Calculated properties

the gas-phase ion-pair formation e⁻ + VF4 → VF3⁺ + F⁻ + e⁻ was studied in B2GP-PLYP-D3(BJ)//ωB97X-D3(BJ) (remark: not checked against measurements; a structure keeps a stray imaginary mode), where its thermochemical reaction threshold ΔE(0 K) equals 11.31 eV.
Within r2SCAN+rVV10//rev-vdW-DF2, the reaction 1/2 [NiCl2]2(g) + 3/4 Si2H6(g) → NiSi(s) + 1/2 SiCl4(g) + 9/4 H2(g) (remark: this method missed its lab check, putting depositions too far uphill) is found to have a reaction energy (electronic) of -3.42 eV, a Gibbs free energy of reaction at 200 °C and 1 bar partial pressure of each gas of -3.94 eV, a Gibbs free energy of reaction at 300 °C and 1 bar partial pressure of each gas of -4.03 eV and a Gibbs free energy of reaction at 400 °C and 1 bar partial pressure of each gas of -4.13 eV.
Within optB88-vdW//rev-vdW-DF2, chain-C6 adsorbed on Rh(211) (chain-C6: a chain of bare carbon atoms) (remark: the same calculation in rev-vdW-DF2 missed its lab check) is found to have an E_f (vs. CH4(g), H2(g)) of 9.14 eV.
Al5Mo (R-3c) ((11-20) top surface, current in that plane and perpendicular to [1-100], single crystal with fully diffuse surfaces) was studied in r2SCAN + a Boltzmann size-effect model (remark: not checked against measurements; its bulk resistivity comes from a calculation that missed its lab check), where its ρ_film (5 nm, 295 K) equals 39.0 uOhm cm, its ρ_film (10 nm, 295 K) equals 29.8 uOhm cm and its ρ_film (20 nm, 295 K) equals 24.5 uOhm cm.
Within PBE0-D3(BJ)//ωB97X-D3(BJ), the electron-impact fragmentation of GaCl(NH2) gas into the cation Ga(NH2)⁺ and the atomic anion Cl⁻ (remark: not checked against measurements) is found to have a thermochemical reaction threshold ΔE(0 K) of 7.44 eV.
Re at the Sn position in rutile tin dioxide was studied in DD-RSH-CAM, where its q_max (stable charge states) equals 3 e and its lowest stable charge state q equals 0.00 e.
Within rev-vdW-DF2, SiClI adsorbate on TaSi2(10-12), Si-terminated (remark: some starts fell apart, so it may be short-lived) is found to have a shortest bond between an Si atom of the adsorbate and an Si atom of the surface of 2.41 Å, a closest Si(ads)–Ta(surf) contact of 2.52 Å, a closest I(ads)–Ta(surf) contact of 3.02 Å, a r(Cl–Si) within the adsorbate of 2.08 Å and a r(Si–I) within the adsorbate of 2.65 Å.
Within scalar-relativistic LDA, the isolated neutral Sc–Sb diatomic system (lowest electronic state found, spin-unrestricted) (remark: unlike r2SCAN's) is found to have a net number of unpaired spins at a separation of 1.5 Å of 0.00.
the gas-phase ion-pair formation e⁻ + EtPO3H2 → CH2P(O)(OH)2⁻ + CH3⁺ + e⁻ (parent molecule: ethylphosphonic acid) was studied in r2SCAN-D4//ωB97X-D3(BJ) (remark: not checked against measurements), where its thermochemical reaction threshold ΔE(0 K) equals 11.97 eV.
Within ωB97M-V//ωB97X-D3(BJ), the gas-phase dissociative electron attachment e⁻ + Ti(SMe)4 → Ti(SMe)3⁻ (rearranged) + SMe (remark: not checked against measurements; far from the other functionals) is found to have a thermochemical reaction threshold ΔE(0 K) of 1.21 eV.
Within r2SCAN+rVV10 with HSE06 band edges, Pd on W's site in 2H-WSe2 (P63/mmc) is found to have an E_ZPL (hole capture, initial charge -1) of 0.78 eV, an E_rel (h⁺ capture at q = -1) of 0.07 eV and an emission bandwidth at room temperature for hole capture by a center of charge -1 of 0.14 eV.
Within PBEsol at r2SCAN's lattice, an O interstitial (O_i) in 4H-SiC (4H polytype, charge -2, C3v symmetry, atom: the defect's O, with 4 Si as neighbours) (remark: further local modes may be missing) is found to have an ωE (stiffest axis, all other atoms clamped) of 649 cm⁻¹.